Computed values

Compound & System & Method & Remark & Minimum eigenvalue of the total (electronic + ionic) dielectric tensor & Middle eigenvalue of the static dielectric tensor & Static dielectric constant ε$_s$ (largest principal component) \\
\hline
8-formula-unit SrTiO$_3$ perovskite supercell with 1 Ba substituted for Sr and 1 Hf for Ti & one quasi-random cell, stress-free, space group R3, pseudocubic axes a ≤ b ≤ c, single domain at 0 K and fixed strain & PBEsol & the same calculation in r2SCAN+rVV10 missed its lab check; the cell is polar, so this may be a frozen ferroelectric's response; omits the quantum motion that keeps real SrTiO3 non-polar & 63.7 & 101 & 101 \\
(001) MgO/BeO superlattice in the rock-salt structure & 2 and 1 cation planes in turn, stress-free, space group Cm, pseudocubic axes a ≤ b, single domain at 0 K and fixed strain & PBEsol & not checked against measurements; the rock-salt cell is probably only metastable; functionals give different forms of the rock-salt cell; functionals disagree over twofold along one direction; functionals disagree on how polar it is; r2SCAN+rVV10 misses the rise in permittivity seen in real (Be,Mg)O films & 7.80 & 7.99 & 10.5 \\
perovskite SrZrO$_3$:N,F (1 N_O + 1 F_O per 8 f.u.) & most favorable arrangement found, cell and ions relaxed, space group P1, pseudo-cubic axes with a ≤ b ≤ c, monodomain fixed-strain response at 0 K & r²SCAN+rVV10 with PBEsol's Born charges and ε∞ & this method missed its lab check; the cell is polar, so this may be a frozen ferroelectric's response & 30.1 & 32.9 & 34.3 \\
8-formula-unit BaTiO$_3$ perovskite supercell with 1 Ca substituted for Ba and 1 Zr for Ti & single SQS realization, relaxed to zero stress then held at constant strain, R3m symmetry, a ≤ b ≤ c in the pseudocubic frame, monodomain state at 0 K & LDA & the same calculation in r2SCAN+rVV10 missed its lab check; the cell is polar, so this may be a frozen ferroelectric's response & 37.1 & 92.4 & 92.4 \\
periodic (101) heterostructure of rutile-structured TiO$_2$ and GeO$_2$ & P21/c, 3:1 cation planes per period, zero-stress geometry, ideal rutile frame, monodomain, fixed strain, 0 K & r²SCAN+rVV10 with PBEsol's Born charges and ε∞ & this method missed its lab check; undoped rutile TiO2 comes out much too soft & 52.1 & 84.2 & 112 \\
anatase TiO$_2$ co-doped with 2 La and 1 W on Ti sites per 8 formula units & most stable of the configurations tested, unstressed P1 structure, axes as in ideal anatase with a ≤ b, single-domain constant-strain values at 0 K & PBEsol & the same calculation in r2SCAN+rVV10 missed its lab check; the anatase cell is probably only metastable; the anatase cell is partly reconstructed & 14.4 & 18.6 & 25.8 \\
superlattice of alternating (001) layers of perovskite BaTiO$_3$ and BaZrO$_3$ & 1 and 1 cation planes in turn, stress-free, space group Amm2, pseudocubic axes a ≤ b, single domain at 0 K and fixed strain & PBEsol & the same calculation in r2SCAN+rVV10 missed its lab check; the cell is polar, so this may be a frozen ferroelectric's response; its symmetry isn't settled & 31.0 & 38.7 & 63.0 \\
anatase TiO$_2$ co-doped with 1 La and 1 Sb on Ti sites per 16 formula units & most stable of the configurations tested, unstressed P1 structure, axes as in ideal anatase with a ≤ b, single-domain constant-strain values at 0 K & PBEsol & the same calculation in r2SCAN+rVV10 missed its lab check; functionals give different space groups; the cell is polar, so this may be a frozen ferroelectric's response & 23.9 & 41.4 & 61.6 \\
rutile TiO$_2$ supercell (16 formula units) with 1 Bi and 1 Ta substituting for Ti atoms & configuration: lowest energy found, geometry: stress-free, space group: C2, axes: ideal rutile with a ≤ b, single domain, 0 K, fixed strain & LDA & the same calculation in r2SCAN+rVV10 missed its lab check; the rutile cell can't hold a distortion that may lower it; a very soft mode makes the permittivity uncertain along one axis; functionals disagree on how polar it is; the cell is polar, so this may be a frozen ferroelectric's response; undoped rutile TiO2 comes out much too soft & 187 & 251 & 640 \\
16-formula-unit anatase TiO$_2$ cell containing 1 In_Ti and 1 Cl_O & minimum-energy configuration found, unstressed, SG Pm, ideal anatase axes a ≤ b, single-domain, T = 0 K, clamped strain & r²SCAN+rVV10 with PBEsol's Born charges and ε∞ & this method missed its lab check; the cell is polar, so this may be a frozen ferroelectric's response & 25.3 & 78.4 & 91.6 \\
superlattice of alternating (110) layers of perovskite SrTiO$_3$ and SrHfO$_3$ & (2,2) stacking, σ = 0, Pc, pseudocubic setting, a ≤ b, single domain, 0 K, clamped (fixed-strain) response & r²SCAN+rVV10 with PBEsol's Born charges and ε∞ & this method missed its lab check; the cell is polar, so this may be a frozen ferroelectric's response; omits the quantum motion that keeps real SrTiO3 non-polar & 29.1 & 53.6 & 58.1 \\
(111) MgO/BeO superlattice in the rock-salt structure & single P21/m domain at 0 K, 4 then 2 cation planes repeated, cell clamped at its stress-free dimensions, pseudocubic axes c ≥ b ≥ a & PBEsol & not checked against measurements; r2SCAN+rVV10 misses the rise in permittivity seen in real (Be,Mg)O films & 7.72 & 8.85 & 11.4 \\
perovskite CaTiO3 with 1 Mg for Ti and 2 Nb for Ti in 8 formula units & lowest arrangement found, stress-free, space group P1, pseudocubic axes a ≤ b ≤ c, single domain at 0 K and fixed strain & r²SCAN+rVV10 with PBEsol's Born charges and ε∞ & this method missed its lab check; the cell is polar, so this may be a frozen ferroelectric's response; r2SCAN+rVV10 overestimates undoped CaTiO3's permittivity & 93.5 & 155 & 214 \\
rutile TiO2 with 3 B for Ti and 1 interstitial B in 16 formula units & lowest arrangement found, stress-free, space group P1, the ideal rutile cell's axes a ≤ b, single domain at 0 K and fixed strain & LDA & the same calculation in r2SCAN+rVV10 missed its lab check; the rutile cell can't hold a distortion that may lower it; the cell is polar, so this may be a frozen ferroelectric's response; undoped rutile TiO2 comes out much too soft & 42.2 & 49.5 & 75.8 \\
SrZrO$_3$ perovskite with 2 Er on Zr sites and 1 oxygen vacancy per 8 f.u. & 0 K clamped monodomain response, lowest-energy atomic arrangement found, zero-stress geometry in Pm, axes a$_{pc}$ ≤ b$_{pc}$ ≤ c$_{pc}$ & PBEsol & the same calculation in r2SCAN+rVV10 missed its lab check; the cell is polar, so this may be a frozen ferroelectric's response & 28.0 & 30.9 & 40.1 \\
SrZrO$_3$ perovskite with 1 Ca on Zr sites and 1 oxygen vacancy per 8 f.u. & most favorable arrangement found, cell and ions relaxed, space group P1, pseudo-cubic axes with a ≤ b ≤ c, monodomain fixed-strain response at 0 K & r²SCAN+rVV10 with PBEsol's Born charges and ε∞ & this method missed its lab check; the cell is polar, so this may be a frozen ferroelectric's response & 28.9 & 33.4 & 41.9 \\